Q: What does PBEsol on HSE06 geometries give for the Mg_Ga-Mn_Ga complex in GaN (charge +1, spin 1, about Cs symmetry, nucleus: Ga with 4 N at 1.93 to 2.02 Å, 3.2 Å from the atom with the most spin, mean of 2 alike) (remark: the isotropic part lacks core polarization)?
A: The isotropic ⁶⁹Ga hyperfine coupling a is 25.2 MHz and the axial ⁶⁹Ga hyperfine coupling b (A∥ = a + 2b) is 2.84 MHz.

Task: estimate the HSE06 result for the Li_Ga-Zr_Ga complex in beta-Ga₂O₃ (charge 0, spin 1/2, on the Ga site with 4 O at a mean 1.84 Å and the Ga site with 6 O at a mean 2.00 Å, about C1 symmetry, nucleus: Ga with 6 O at 1.92 to 2.07 Å, 2.0 Å from the atom with the most spin) (remark: the isotropic part lacks core polarization).
Answer: isotropic ⁶⁹Ga hyperfine coupling a -57.6 MHz and axial ⁶⁹Ga hyperfine coupling b (A∥ = a + 2b) -0.44 MHz